Relaxed structures from a DFT study of N on O's site at the threading mixed (a+c) dislocation in ZnO (P63mc)

They can include metastable forms and reference structures, such as a clean host or a free molecule. Learned potentials proposed many of the starting structures, and made any amorphous part.

The defect in the dipole's cell (NO335Zn336, charge +1), relaxed in r2SCAN:
672
Lattice="19.4025 -19.5811 2.2742 19.1206 19.5811 -3.3933 0 0 10.4225" pbc="T T T"
O 17.097 12.113 -2.022
O 23.554 12.126 -1.981
O 15.584 15.009 -1.976
O 21.904 9.3 -1.949
O 20.345 12.107 -1.931
O 18.883 14.921 -1.834
O 22.128 14.929 -1.823
Zn 28.368 7.526 -1.682
Zn 13.819 10.28 -1.671
Zn 30.052 4.88 -1.573
Zn 26.731 10.265 -1.58
O 17.648 17.73 -1.625
O 20.865 17.716 -1.619
Zn 15.461 13.076 -1.481
Zn 25.169 7.491 -1.376
Zn 17.025 10.212 -1.434
Zn 23.52 10.264 -1.371
Zn 25.181 13.066 -1.396
Zn 26.924 4.75 -1.282
Zn 18.701 7.419 -1.311
Zn 21.963 7.458 -1.264
Zn 20.283 10.23 -1.327
Zn 18.714 13.018 -1.308
Zn 21.96 13.042 -1.283
Zn 17.247 15.827 -1.199
Zn 20.529 4.668 -1.098
Zn 23.763 4.684 -1.117
Zn 20.513 15.825 -1.137
Zn 35.72 0.901 -1.007
Zn 32.472 1.369 -0.967
Zn 28.896 2.111 -0.977
Zn 25.747 1.921 -0.866
Zn 19.275 18.622 -0.908
Zn 30.667 -0.562 -0.758
Zn 19.358 1.907 -0.822
Zn 22.557 1.906 -0.818
N 32.695 4.543 -0.578
Zn 21.332 -0.886 -0.488
Zn 24.529 -0.888 -0.509
Zn 27.699 -0.834 -0.518
O 11.65 1.89 -0.544
Zn 34.486 3.77 -0.548
O 7.214 4.706 -0.303
Zn 26.583 -3.67 -0.171
Zn 13.009 0.564 -0.229
O 31.699 -4.404 -0.138
O 10.551 4.625 -0.139
O 9.028 7.474 -0.098
Zn 29.871 -3.569 0.023
Zn 3.636 0.92 0.012
Zn 6.84 0.937 -0.003
Zn 10.023 0.883 -0.012
O 10.697 10.311 0.045
Zn 28.382 -6.445 0.146
Zn 17.035 -3.734 0.146
Zn 5.579 3.734 0.228
O 12.309 7.382 0.157
Zn 8.831 3.715 0.293
O 13.959 4.404 0.342
O 28.288 7.523 0.286
O 13.871 10.302 0.325
O 29.91 4.734 0.378
Zn 7.36 6.539 0.42
O 26.67 10.296 0.388
Zn 31.619 -6.341 0.458
Zn 12.126 3.572 0.504
O 15.476 7.36 0.477
O 15.505 13.11 0.509
O 12.348 -4.712 0.642
Zn 10.595 6.465 0.591
O 25.134 7.486 0.591
O 17.058 10.23 0.554
O 23.49 10.285 0.603
O 25.122 13.117 0.577
Zn 15.584 -6.556 0.689
O 33.838 -1.723 0.697
O 26.856 4.704 0.684
O 18.725 7.406 0.675
O 21.959 7.447 0.713
O 20.285 10.244 0.653
O 18.72 13.055 0.675
O 21.932 13.083 0.694
O 10.742 -7.473 0.818
Zn 31.591 3.836 0.835
O 17.253 4.55 0.772
Zn 29.955 6.646 0.777
Zn 12.234 9.271 0.784
O 17.262 15.883 0.791
O 20.488 15.883 0.846
Zn 33.321 -3.655 0.876
O 20.538 4.625 0.888
O 23.748 4.649 0.859
Zn 13.828 6.322 0.927
Zn 28.341 9.394 0.862
Zn 14.015 -9.323 0.953
Zn 14.05 -3.902 1.046
O 35.704 1.023 0.987
O 32.468 1.421 1.027
O 28.92 1.965 0.995
Zn 13.803 12.186 0.95
O 25.775 1.859 1.115
Zn 15.404 9.259 1.063
O 19.231 18.685 1.07
O 7.59 -7.464 1.202
Zn 12.425 -6.571 1.23
O 9.292 -4.68 1.214
O 30.632 -0.645 1.196
O 16.169 1.719 1.176
O 19.378 1.833 1.164
O 22.582 1.85 1.164
Zn 17.08 6.471 1.25
Zn 26.782 6.603 1.159
Zn 18.66 9.296 1.249
Zn 25.128 9.36 1.163
Zn 17.07 12.098 1.197
Zn 15.573 14.937 1.228
Zn 15.583 3.625 1.349
Zn 28.454 3.838 1.339
Zn 21.912 9.329 1.286
Zn 20.336 12.103 1.299
Zn 23.565 12.136 1.257
Zn 10.819 -9.314 1.438
Zn 35.516 -0.904 1.4
Zn 20.35 6.526 1.382
Zn 23.584 6.545 1.354
Zn 18.875 14.884 1.388
Zn 22.118 14.909 1.409
O 6.194 -4.633 1.47
O 11.325 -1.94 1.511
O 14.921 -1.381 1.544
O 21.353 -0.96 1.496
O 24.561 -0.955 1.473
O 27.723 -0.933 1.457
Zn 25.353 3.747 1.531
O 34.506 3.938 1.481
O 8.159 -1.818 1.65
O 18.127 -1.02 1.554
Zn 32.523 -0.611 1.565
Zn 18.901 3.728 1.555
Zn 22.157 3.74 1.596
Zn 17.647 17.655 1.602
Zn 20.848 17.678 1.609
Zn 9.246 -6.561 1.716
O 4.955 -1.832 1.74
O 12.967 0.592 1.727
Zn 10.943 -3.829 1.763
O 23.363 -3.75 1.78
O 26.629 -3.75 1.821
Zn 27.396 0.979 1.819
Zn 30.565 1.31 1.787
Zn 34.193 2.032 1.767
O 23.343 -14.883 1.943
O 20.142 -3.757 1.86
Zn 17.822 0.906 1.921
Zn 20.989 0.945 1.901
Zn 24.189 0.946 1.878
O 20.112 -14.896 2.023
O 21.907 -6.546 2.028
O 25.152 -6.538 1.999
O 29.955 -3.675 2.03
O 3.655 0.962 1.994
O 6.867 0.987 1.977
O 10.043 0.958 1.96
O 21.885 -12.118 2.103
O 25.141 -12.099 2.069
O 23.567 -9.327 2.09
O 26.833 -9.307 2.131
O 28.423 -6.49 2.133
O 16.971 -3.878 2.107
Zn 7.816 -3.706 2.087
Zn 14.851 0.633 2.095
O 16.947 -14.852 2.245
O 20.334 -9.345 2.206
O 18.694 -6.592 2.228
Zn 4.623 -3.718 2.224
Zn 22.964 -1.854 2.211
Zn 26.157 -1.855 2.213
Zn 29.367 -1.776 2.175
O 5.606 3.78 2.212
Zn 19.826 -18.691 2.322
O 18.661 -12.102 2.278
Zn 19.768 -1.857 2.27
Zn 13.044 -1.446 2.333
Zn 9.82 -0.966 2.337
O 8.875 3.783 2.283
Zn 16.584 -1.968 2.368
Zn 6.579 -0.916 2.418
O 7.384 6.579 2.403
Zn 21.755 -15.879 2.528
O 17.101 -9.34 2.495
O 31.68 -6.339 2.461
Zn 21.771 -4.646 2.522
Zn 24.987 -4.636 2.493
Zn 3.358 -0.935 2.464
O 12.211 3.677 2.508
Zn 28.272 -4.575 2.612
O 10.639 6.504 2.578
Zn 18.564 -15.917 2.659
Zn 23.527 -13.057 2.664
O 15.423 -12.112 2.666
Zn 25.198 -10.239 2.722
Zn 23.538 -7.446 2.669
Zn 26.776 -7.418 2.707
O 15.492 -6.541 2.653
Zn 18.634 -4.691 2.705
Zn 11.727 1.743 2.675
Zn 2.055 1.853 2.716
Zn 5.268 1.884 2.689
Zn 8.483 1.876 2.702
O 31.509 3.692 2.727
Zn 33.163 4.769 2.704
O 29.872 6.557 2.743
Zn 20.306 -13.077 2.762
Zn 21.978 -10.268 2.765
Zn 28.438 -10.235 2.824
Zn 20.352 -7.472 2.791
O 12.278 9.278 2.78
O 28.265 9.33 2.83
O 13.913 -9.297 2.918
Zn 30.03 -7.372 2.906
O 13.851 -3.659 2.903
O 33.397 -3.58 2.88
Zn 7.234 4.674 2.921
O 13.885 6.323 2.931
Zn 17.12 -13.049 3.026
Zn 18.774 -10.262 2.963
Zn 31.585 -4.431 3.041
O 13.858 12.186 2.953
Zn 17.163 -7.471 3.092
Zn 10.533 4.579 3.073
O 26.719 6.528 3.13
Zn 9.005 7.465 3.122
O 15.447 9.244 3.06
O 25.088 9.318 3.132
O 12.273 -12.04 3.17
O 12.332 -6.497 3.198
Zn 15.507 -4.652 3.198
O 17.119 6.432 3.24
O 18.681 9.277 3.233
O 17.104 12.102 3.189
O 23.555 12.128 3.23
O 15.612 14.975 3.233
Zn 15.572 -10.263 3.32
O 28.414 3.749 3.305
O 23.554 6.487 3.33
O 21.904 9.301 3.262
Zn 10.653 10.31 3.261
O 20.348 12.106 3.28
Zn 13.888 -13.138 3.421
O 10.732 -9.271 3.404
O 35.465 -0.867 3.371
O 15.652 3.549 3.356
O 20.353 6.481 3.363
Zn 12.244 7.367 3.365
O 18.891 14.916 3.376
O 22.13 14.929 3.388
O 32.467 -0.557 3.535
O 18.917 3.663 3.546
O 25.317 3.669 3.507
Zn 13.844 4.4 3.523
Zn 30.066 4.774 3.471
Zn 28.361 7.522 3.541
Zn 13.819 10.273 3.54
Zn 14.007 -7.454 3.564
O 22.14 3.671 3.579
Zn 26.732 10.265 3.632
O 17.643 17.722 3.587
O 20.862 17.717 3.592
O 9.161 -6.494 3.683
O 10.803 -3.695 3.727
O 30.513 1.226 3.742
Zn 15.416 7.348 3.689
Zn 15.467 13.051 3.738
Zn 12.415 -10.199 3.8
Zn 33.832 -1.872 3.843
O 27.339 0.898 3.803
O 34.201 2.098 3.761
Zn 25.162 7.496 3.833
Zn 17.027 10.204 3.779
Zn 23.518 10.266 3.841
Zn 25.182 13.067 3.816
Zn 12.512 -4.661 3.89
O 17.786 0.837 3.898
O 20.954 0.871 3.88
O 24.141 0.867 3.859
Zn 18.7 7.417 3.901
Zn 21.958 7.46 3.948
Zn 20.283 10.229 3.885
Zn 18.717 13.015 3.902
Zn 21.961 13.043 3.929
Zn 17.215 4.603 3.982
Zn 26.883 4.767 3.954
Zn 17.257 15.817 4.017
Zn 10.841 -7.431 4.064
O 7.727 -3.627 4.059
O 14.773 0.581 4.055
Zn 32.462 1.357 4.125
Zn 20.521 4.668 4.117
Zn 23.742 4.69 4.102
Zn 20.516 15.825 4.075
O 4.567 -3.656 4.202
O 19.725 -1.925 4.248
O 22.928 -1.919 4.191
O 26.134 -1.922 4.194
O 29.312 -1.909 4.177
Zn 35.716 0.896 4.201
Zn 28.852 2.077 4.244
O 19.829 -18.635 4.308
O 16.591 -2.091 4.344
O 12.96 -1.315 4.296
O 9.73 -0.875 4.324
Zn 25.733 1.917 4.341
Zn 19.269 18.616 4.305
Zn 7.634 -7.447 4.449
O 3.303 -0.872 4.443
O 6.506 -0.842 4.399
Zn 30.707 -0.632 4.42
Zn 16.152 1.855 4.385
Zn 19.356 1.907 4.389
Zn 22.551 1.905 4.393
O 21.771 -15.835 4.507
Zn 9.327 -4.706 4.462
O 21.718 -4.685 4.497
O 24.965 -4.671 4.476
O 18.574 -15.842 4.629
O 23.534 -13.021 4.641
O 23.518 -7.451 4.646
O 28.285 -4.619 4.611
O 20.301 -13.034 4.735
O 21.959 -10.246 4.738
O 25.204 -10.22 4.702
O 26.79 -7.422 4.693
Zn 6.192 -4.65 4.711
O 18.544 -4.741 4.672
Zn 21.332 -0.887 4.723
Zn 24.528 -0.89 4.703
Zn 27.7 -0.847 4.685
O 2.006 1.907 4.696
O 5.225 1.939 4.669
O 8.447 1.944 4.682
O 11.651 1.89 4.668
Zn 34.713 3.746 4.727
O 33.092 4.886 4.68
O 28.47 -10.216 4.813
O 20.297 -7.477 4.76
Zn 11.246 -2.065 4.753
Zn 14.891 -1.296 4.778
Zn 18.112 -0.906 4.776
O 18.734 -10.236 4.93
O 30.084 -7.37 4.907
Zn 8.124 -1.868 4.881
O 7.222 4.707 4.908
O 17.111 -12.977 4.985
Zn 23.34 -3.686 5.007
Zn 26.579 -3.681 5.041
Zn 4.93 -1.867 4.971
Zn 13.01 0.564 4.983
Zn 18.255 -17.735 5.077
O 17.081 -7.485 5.057
O 31.694 -4.427 5.071
Zn 20.146 -3.671 5.091
O 10.554 4.625 5.073
O 9.033 7.476 5.114
Zn 23.392 -14.914 5.174
Zn 25.134 -6.491 5.23
O 15.351 -4.756 5.154
Zn 29.862 -3.601 5.233
Zn 3.639 0.917 5.224
Zn 6.842 0.935 5.209
Zn 10.025 0.882 5.199
Zn 20.205 -14.924 5.256
Zn 21.938 -12.117 5.339
Zn 25.153 -12.102 5.3
O 15.516 -10.222 5.282
Zn 23.581 -9.3 5.325
Zn 21.919 -6.489 5.264
O 10.7 10.316 5.257
Zn 17.084 -14.875 5.44
O 13.893 -12.994 5.428
Zn 20.388 -9.31 5.446
Zn 26.815 -9.29 5.358
Zn 28.377 -6.459 5.358
Zn 17.035 -3.735 5.356
Zn 5.59 3.732 5.439
Zn 31.748 3.691 5.377
O 12.312 7.384 5.368
Zn 18.772 -12.097 5.531
O 13.898 -7.494 5.529
Zn 18.744 -6.522 5.468
Zn 8.836 3.714 5.504
O 30.136 4.673 5.514
O 28.338 7.492 5.503
O 13.873 10.305 5.536
O 13.962 4.405 5.554
Zn 7.367 6.539 5.632
O 26.683 10.282 5.601
Zn 17.199 -9.318 5.727
Zn 31.616 -6.359 5.671
Zn 12.129 3.572 5.716
O 15.479 7.362 5.689
O 15.5 13.124 5.728
Zn 15.586 -12.086 5.831
O 12.322 -10.236 5.766
O 33.837 -1.773 5.848
Zn 10.599 6.465 5.803
O 25.16 7.476 5.802
O 17.059 10.235 5.768
O 23.497 10.28 5.815
O 25.126 13.112 5.789
Zn 15.586 -6.563 5.899
O 12.343 -4.717 5.852
O 26.945 4.702 5.917
Zn 30.026 6.603 5.936
O 18.73 7.407 5.888
O 21.97 7.445 5.925
O 20.288 10.243 5.865
O 18.72 13.055 5.885
O 21.934 13.081 5.906
O 10.741 -7.479 6.029
Zn 33.343 -3.725 6.045
O 17.259 4.552 5.984
Zn 12.236 9.273 5.996
O 17.259 15.881 6.006
O 32.294 1.98 6.088
O 20.551 4.626 6.102
O 23.78 4.65 6.076
Zn 13.831 6.323 6.139
Zn 28.355 9.372 6.072
O 20.487 15.882 6.058
Zn 14.015 -9.327 6.17
O 35.651 0.99 6.192
O 28.929 1.965 6.214
Zn 13.803 12.188 6.165
Zn 14.047 -3.918 6.254
O 25.779 1.863 6.321
Zn 15.405 9.261 6.275
O 19.234 18.684 6.283
Zn 12.444 -12.066 6.396
O 7.59 -7.464 6.415
Zn 12.422 -6.576 6.441
O 9.292 -4.681 6.425
O 30.701 -0.645 6.397
O 16.169 1.722 6.386
O 19.381 1.836 6.375
O 22.586 1.855 6.375
Zn 26.813 6.605 6.378
Zn 25.135 9.353 6.373
Zn 17.067 12.105 6.41
Zn 15.554 14.959 6.442
Zn 28.595 3.869 6.51
Zn 17.084 6.473 6.462
Zn 18.66 9.299 6.461
Zn 21.916 9.328 6.498
Zn 20.336 12.103 6.511
Zn 23.567 12.132 6.469
Zn 10.819 -9.322 6.644
Zn 35.494 -0.939 6.606
Zn 15.587 3.627 6.561
Zn 20.357 6.529 6.594
Zn 23.6 6.547 6.567
Zn 18.873 14.883 6.601
Zn 22.118 14.908 6.621
O 6.195 -4.633 6.682
O 11.326 -1.941 6.722
O 21.359 -0.952 6.707
O 24.568 -0.946 6.685
O 27.738 -0.911 6.663
Zn 25.404 3.758 6.731
O 34.669 3.819 6.692
O 14.925 -1.371 6.758
O 18.132 -1.014 6.765
Zn 18.909 3.732 6.766
Zn 22.178 3.746 6.807
Zn 17.652 17.654 6.813
Zn 20.85 17.677 6.821
Zn 9.248 -6.562 6.927
O 8.159 -1.818 6.861
Zn 32.461 -1.061 6.916
O 12.967 0.593 6.939
Zn 30.599 1.276 6.937
Zn 10.943 -3.829 6.976
O 23.371 -3.742 6.992
O 26.638 -3.738 7.034
O 4.954 -1.831 6.952
Zn 27.403 1.004 7.036
Zn 34.116 1.95 6.964
O 18.201 -17.673 7.058
O 20.151 -3.746 7.069
Zn 17.823 0.911 7.132
Zn 20.993 0.952 7.112
Zn 24.195 0.956 7.089
O 20.161 -14.884 7.227
O 23.361 -14.882 7.152
O 21.918 -6.536 7.239
O 25.159 -6.53 7.211
O 29.965 -3.653 7.238
O 3.649 0.961 7.206
O 6.865 0.987 7.189
O 10.042 0.959 7.171
O 21.908 -12.109 7.312
O 25.151 -12.096 7.281
O 23.578 -9.32 7.302
O 26.839 -9.301 7.343
O 28.429 -6.48 7.346
O 16.976 -3.87 7.317
Zn 7.817 -3.706 7.299
Zn 14.851 0.638 7.307
O 17.044 -14.804 7.413
O 20.356 -9.329 7.416
O 18.711 -6.57 7.435
Zn 4.624 -3.718 7.436
Zn 22.97 -1.847 7.421
Zn 26.168 -1.842 7.419
Zn 29.355 -1.765 7.378
O 5.609 3.779 7.424
Zn 33.273 4.822 7.44
Zn 19.829 -18.696 7.54
O 18.713 -12.076 7.498
Zn 19.774 -1.848 7.48
Zn 13.047 -1.448 7.542
Zn 9.82 -0.966 7.549
O 8.876 3.783 7.494
Zn 16.588 -1.961 7.577
Zn 6.579 -0.916 7.63
O 7.385 6.58 7.615
Zn 21.782 -15.884 7.739
O 17.143 -9.293 7.695
O 31.682 -6.33 7.674
Zn 21.778 -4.638 7.733
Zn 24.995 -4.627 7.703
Zn 3.356 -0.936 7.676
O 12.211 3.678 7.72
Zn 18.622 -15.902 7.85
O 15.538 -12.005 7.807
Zn 28.282 -4.565 7.826
O 10.64 6.505 7.79
Zn 23.541 -13.057 7.876
Zn 25.205 -10.237 7.934
Zn 23.545 -7.44 7.88
Zn 26.781 -7.412 7.919
O 15.497 -6.528 7.864
Zn 18.642 -4.673 7.916
Zn 11.726 1.744 7.887
Zn 2.043 1.848 7.925
Zn 5.264 1.883 7.899
Zn 8.481 1.877 7.913
O 29.865 6.561 7.899
Zn 20.337 -13.073 7.978
Zn 21.991 -10.262 7.976
Zn 28.443 -10.233 8.036
Zn 20.361 -7.459 8.002
O 12.279 9.282 7.991
O 28.267 9.336 8.039
O 13.927 -9.284 8.137
Zn 30.033 -7.368 8.121
O 13.849 -3.656 8.108
O 33.386 -3.536 8.064
Zn 7.236 4.675 8.134
O 13.886 6.325 8.142
Zn 17.165 -13.019 8.223
Zn 18.796 -10.238 8.172
O 13.856 12.193 8.165
Zn 17.181 -7.433 8.303
Zn 31.595 -4.424 8.259
Zn 10.534 4.58 8.284
O 26.726 6.525 8.344
Zn 9.006 7.468 8.333
O 15.446 9.247 8.271
O 25.089 9.314 8.343
O 12.313 -12.01 8.365
O 12.33 -6.492 8.409
Zn 15.51 -4.637 8.409
O 18.679 9.281 8.445
Zn 15.625 -10.186 8.532
O 28.497 3.778 8.473
O 17.119 6.434 8.451
O 23.559 6.485 8.541
Zn 10.655 10.317 8.472
O 10.728 -9.265 8.61
O 35.466 -0.876 8.579
O 15.653 3.55 8.567
O 31.879 4.231 8.589
O 20.354 6.482 8.574
Zn 12.245 7.37 8.577
Zn 14.037 -12.837 8.68
O 25.343 3.668 8.707
Zn 13.845 4.401 8.734
Zn 14.011 -7.436 8.774
O 32.437 -0.604 8.77
O 18.921 3.664 8.757
O 22.151 3.672 8.789
O 9.158 -6.493 8.894
O 10.802 -3.695 8.939
O 30.583 1.316 8.9
O 34.181 2.017 8.92
Zn 15.417 7.351 8.9
Zn 12.413 -10.167 9.014
O 27.374 0.926 9.021
Zn 12.514 -4.656 9.103
Zn 33.864 -1.858 9.149
O 17.788 0.838 9.109
O 20.958 0.874 9.092
O 24.152 0.874 9.071
Zn 17.218 4.605 9.192
Zn 10.839 -7.427 9.276
O 7.726 -3.627 9.27
O 14.773 0.584 9.268
O 4.568 -3.657 9.414
O 22.929 -1.916 9.401
O 26.138 -1.91 9.4
O 29.311 -1.877 9.366
O 19.81 -18.639 9.523
O 19.725 -1.924 9.459
O 12.961 -1.315 9.506
O 9.729 -0.875 9.535
O 16.591 -2.09 9.554
O 6.506 -0.841 9.61
Zn 16.153 1.856 9.597
O 21.781 -15.842 9.719
Zn 7.637 -7.457 9.658
Zn 9.325 -4.706 9.673
O 21.718 -4.684 9.709
O 24.97 -4.664 9.687
O 3.303 -0.872 9.655
O 18.599 -15.857 9.827
O 28.296 -4.6 9.823
O 23.535 -13.022 9.855
O 25.206 -10.217 9.914
O 23.519 -7.448 9.857
O 26.795 -7.414 9.905
Zn 6.193 -4.654 9.922
O 18.543 -4.74 9.884
O 2.005 1.91 9.904
O 5.223 1.941 9.879
O 8.445 1.944 9.893
O 20.301 -13.042 9.954
O 21.958 -10.247 9.95
O 28.472 -10.212 10.025
O 20.295 -7.477 9.972
Zn 11.247 -2.063 9.964
Zn 14.892 -1.294 9.986
Zn 18.112 -0.906 9.987
O 18.73 -10.237 10.143
O 30.088 -7.361 10.12
Zn 8.123 -1.868 10.092
O 17.095 -12.994 10.199
Zn 23.34 -3.684 10.218
Zn 4.931 -1.867 10.182
Zn 18.218 -17.745 10.271
O 17.079 -7.48 10.27
Zn 20.146 -3.67 10.303
Zn 23.398 -14.915 10.388
Zn 25.136 -6.486 10.441
O 15.348 -4.749 10.364
Zn 20.223 -14.935 10.475
Zn 25.154 -12.1 10.511
O 15.528 -10.222 10.499
Zn 23.582 -9.298 10.536
Zn 21.919 -6.488 10.475
Zn 21.939 -12.117 10.553
Zn 26.817 -9.284 10.569
Zn 17.179 -14.873 10.716
O 13.926 -12.895 10.658
Zn 18.77 -12.099 10.733
Zn 20.387 -9.311 10.659
O 13.899 -7.491 10.738
Zn 18.745 -6.519 10.685
O 12.319 -10.23 10.977
Zn 17.208 -9.306 10.952
Zn 15.642 -12.052 11.134
Zn 12.421 -12.054 11.631
O 18.199 -17.678 12.25
